gaseous AlMe3(NCMe), name: (acetonitrile)trimethylaluminium by binary-encounter-Bethe (BEB) theory on Hartree-Fock orbitals with an ωB97M-V threshold (remark: not checked against measurements) => electron-impact total ionization cross section (TICS) at 10 eV 0.559 Å², electron-impact total ionization cross section (TICS) at 12 eV 1.38 Å², electron-impact total ionization cross section (TICS) at 15 eV 3.39 Å², electron-impact total ionization cross section (TICS) at 20 eV 7.65 Å², electron-impact total ionization cross section (TICS) at 30 eV 13.7 Å², electron-impact total ionization cross section (TICS) at 50 eV 18.3 Å²
gaseous Al(NCO), name: (isocyanato)aluminium by binary-encounter-Bethe (BEB) theory on Hartree-Fock orbitals with an ωB97M-V threshold (remark: not checked against measurements) => electron-impact total ionization cross section (TICS) at 10 eV 0.153 Å², electron-impact total ionization cross section (TICS) at 12 eV 0.677 Å², electron-impact total ionization cross section (TICS) at 15 eV 1.71 Å², electron-impact total ionization cross section (TICS) at 20 eV 3.15 Å², electron-impact total ionization cross section (TICS) at 30 eV 5.28 Å², electron-impact total ionization cross section (TICS) at 50 eV 6.87 Å²
gaseous NiO, name: nickel monoxide by binary-encounter-Bethe (BEB) theory on Hartree-Fock orbitals with an ωB97M-V threshold (remark: not checked against measurements; its ionization threshold is unsure; Hartree-Fock's electronic state may differ from DFT's) => electron-impact total ionization cross section (TICS) at 10 eV 0.0988 Å², electron-impact total ionization cross section (TICS) at 12 eV 0.319 Å², electron-impact total ionization cross section (TICS) at 15 eV 0.709 Å², electron-impact total ionization cross section (TICS) at 20 eV 1.45 Å², electron-impact total ionization cross section (TICS) at 30 eV 2.59 Å², electron-impact total ionization cross section (TICS) at 50 eV 3.65 Å²
gaseous Rh(PF3)3, name: tris(trifluorophosphine)rhodium by binary-encounter-Bethe (BEB) theory on Hartree-Fock orbitals with an ωB97M-V threshold (remark: not checked against measurements; Hartree-Fock's electronic state may differ from DFT's) => electron-impact total ionization cross section (TICS) at 10 eV 0.130 Å², electron-impact total ionization cross section (TICS) at 12 eV 0.504 Å², electron-impact total ionization cross section (TICS) at 15 eV 1.43 Å², electron-impact total ionization cross section (TICS) at 20 eV 3.37 Å², electron-impact total ionization cross section (TICS) at 30 eV 8.98 Å², electron-impact total ionization cross section (TICS) at 50 eV 15.4 Å²
gaseous TeCl(SH), name: chloro(sulfanyl)tellurium by binary-encounter-Bethe (BEB) theory on Hartree-Fock orbitals with an ωB97M-V threshold (remark: not checked against measurements) => electron-impact total ionization cross section (TICS) at 10 eV 0.323 Å², electron-impact total ionization cross section (TICS) at 12 eV 1.05 Å², electron-impact total ionization cross section (TICS) at 15 eV 2.83 Å², electron-impact total ionization cross section (TICS) at 20 eV 5.86 Å², electron-impact total ionization cross section (TICS) at 30 eV 9.45 Å², electron-impact total ionization cross section (TICS) at 50 eV 11.8 Å²
gaseous Si(CH2SiMe3)(OMe)3, name: trimethoxy(trimethylsilylmethyl)silane by binary-encounter-Bethe (BEB) theory on Hartree-Fock orbitals with an ωB97M-V threshold (remark: not checked against measurements) => electron-impact total ionization cross section (TICS) at 10 eV 0.0243 Å², electron-impact total ionization cross section (TICS) at 12 eV 0.407 Å², electron-impact total ionization cross section (TICS) at 15 eV 2.47 Å², electron-impact total ionization cross section (TICS) at 20 eV 8.60 Å², electron-impact total ionization cross section (TICS) at 30 eV 18.4 Å², electron-impact total ionization cross section (TICS) at 50 eV 26.9 Å²
gaseous AlH2Et, name: ethyldihydridoaluminium by binary-encounter-Bethe (BEB) theory on Hartree-Fock orbitals with an ωB97M-V threshold (remark: not checked against measurements) => electron-impact total ionization cross section (TICS) at 10 eV 0.0209 Å², electron-impact total ionization cross section (TICS) at 12 eV 0.415 Å², electron-impact total ionization cross section (TICS) at 15 eV 1.53 Å², electron-impact total ionization cross section (TICS) at 20 eV 3.98 Å², electron-impact total ionization cross section (TICS) at 30 eV 7.18 Å², electron-impact total ionization cross section (TICS) at 50 eV 9.42 Å²
gaseous SiF2(OEt), name: ethoxodifluorosilicon by binary-encounter-Bethe (BEB) theory on Hartree-Fock orbitals with an ωB97M-V threshold (remark: not checked against measurements) => electron-impact total ionization cross section (TICS) at 10 eV 0.0688 Å², electron-impact total ionization cross section (TICS) at 12 eV 0.233 Å², electron-impact total ionization cross section (TICS) at 15 eV 0.637 Å², electron-impact total ionization cross section (TICS) at 20 eV 2.21 Å², electron-impact total ionization cross section (TICS) at 30 eV 5.59 Å², electron-impact total ionization cross section (TICS) at 50 eV 8.98 Å²
gaseous SiH2(C2H4), name: (ethylene)dihydridosilicon by binary-encounter-Bethe (BEB) theory on Hartree-Fock orbitals with an ωB97M-V threshold (remark: not checked against measurements) => electron-impact total ionization cross section (TICS) at 10 eV 0.135 Å², electron-impact total ionization cross section (TICS) at 12 eV 0.587 Å², electron-impact total ionization cross section (TICS) at 15 eV 1.64 Å², electron-impact total ionization cross section (TICS) at 20 eV 3.76 Å², electron-impact total ionization cross section (TICS) at 30 eV 6.83 Å², electron-impact total ionization cross section (TICS) at 50 eV 9.07 Å²
gaseous Cr(CO)6, name: hexacarbonylchromium by binary-encounter-Bethe (BEB) theory on Hartree-Fock orbitals with an ωB97M-V threshold (remark: not checked against measurements; its ionization threshold is unsure; Hartree-Fock's electronic state may differ from DFT's) => electron-impact total ionization cross section (TICS) at 10 eV 0.500 Å², electron-impact total ionization cross section (TICS) at 12 eV 1.08 Å², electron-impact total ionization cross section (TICS) at 15 eV 1.82 Å², electron-impact total ionization cross section (TICS) at 20 eV 3.90 Å², electron-impact total ionization cross section (TICS) at 30 eV 9.62 Å², electron-impact total ionization cross section (TICS) at 50 eV 15.6 Å²
gaseous SnH2Et2, name: diethyldihydridotin by binary-encounter-Bethe (BEB) theory on Hartree-Fock orbitals with an ωB97M-V threshold (remark: not checked against measurements) => electron-impact total ionization cross section (TICS) at 10 eV 0.0973 Å², electron-impact total ionization cross section (TICS) at 12 eV 0.660 Å², electron-impact total ionization cross section (TICS) at 15 eV 2.28 Å², electron-impact total ionization cross section (TICS) at 20 eV 6.03 Å², electron-impact total ionization cross section (TICS) at 30 eV 11.3 Å², electron-impact total ionization cross section (TICS) at 50 eV 15.3 Å²
gaseous BBr2I, name: dibromoiodoborane by binary-encounter-Bethe (BEB) theory on Hartree-Fock orbitals with an ωB97M-V threshold (remark: not checked against measurements) => electron-impact total ionization cross section (TICS) at 10 eV 0.0420 Å², electron-impact total ionization cross section (TICS) at 12 eV 0.782 Å², electron-impact total ionization cross section (TICS) at 15 eV 3.07 Å², electron-impact total ionization cross section (TICS) at 20 eV 6.84 Å², electron-impact total ionization cross section (TICS) at 30 eV 11.2 Å², electron-impact total ionization cross section (TICS) at 50 eV 14.0 Å²
gaseous SiCpCl, name: chloro(cyclopentadienyl)silicon by binary-encounter-Bethe (BEB) theory on Hartree-Fock orbitals with an ωB97M-V threshold (remark: not checked against measurements) => electron-impact total ionization cross section (TICS) at 10 eV 0.345 Å², electron-impact total ionization cross section (TICS) at 12 eV 1.47 Å², electron-impact total ionization cross section (TICS) at 15 eV 3.44 Å², electron-impact total ionization cross section (TICS) at 20 eV 7.14 Å², electron-impact total ionization cross section (TICS) at 30 eV 12.4 Å², electron-impact total ionization cross section (TICS) at 50 eV 16.5 Å²
gaseous InCpCl2, name: dichloro(cyclopentadienyl)indium by binary-encounter-Bethe (BEB) theory on Hartree-Fock orbitals with an ωB97M-V threshold (remark: not checked against measurements) => electron-impact total ionization cross section (TICS) at 10 eV 0.254 Å², electron-impact total ionization cross section (TICS) at 12 eV 0.940 Å², electron-impact total ionization cross section (TICS) at 15 eV 3.07 Å², electron-impact total ionization cross section (TICS) at 20 eV 7.44 Å², electron-impact total ionization cross section (TICS) at 30 eV 13.5 Å², electron-impact total ionization cross section (TICS) at 50 eV 18.8 Å²
gaseous CaI2, name: calcium diiodide by binary-encounter-Bethe (BEB) theory on Hartree-Fock orbitals with an ωB97M-V threshold (remark: not checked against measurements) => electron-impact total ionization cross section (TICS) at 10 eV 0.399 Å², electron-impact total ionization cross section (TICS) at 12 eV 2.78 Å², electron-impact total ionization cross section (TICS) at 15 eV 6.20 Å², electron-impact total ionization cross section (TICS) at 20 eV 10.0 Å², electron-impact total ionization cross section (TICS) at 30 eV 13.7 Å², electron-impact total ionization cross section (TICS) at 50 eV 15.1 Å²
gaseous GeCl2(py), name: dichloro(pyridine)germanium by binary-encounter-Bethe (BEB) theory on Hartree-Fock orbitals with an ωB97M-V threshold (remark: not checked against measurements) => electron-impact total ionization cross section (TICS) at 10 eV 0.293 Å², electron-impact total ionization cross section (TICS) at 12 eV 1.16 Å², electron-impact total ionization cross section (TICS) at 15 eV 3.88 Å², electron-impact total ionization cross section (TICS) at 20 eV 8.44 Å², electron-impact total ionization cross section (TICS) at 30 eV 15.0 Å², electron-impact total ionization cross section (TICS) at 50 eV 20.4 Å²